{"formula": "amorphous InGaZnO4", "case": "O atom (bonded to 1 In, 2 Ga and 1 Zn; 3.95 Å from the defect) at interstitial H (charge -1; as a hydroxyl; nearest metals Ga at 2.6 Å, Zn at 2.6 Å, Zn at 2.8 Å, In at 2.9 Å and In at 3.1 Å)", "xc": "LAK on r2SCAN geometries", "remark": "such values missed their lab check; a learned potential made the glass; metals trap two of the electrons, and in HSE06 such forms are almost never as stable as charge +1", "¹⁷O quadrupole coupling constant (C_Q) [MHz]": -2.22}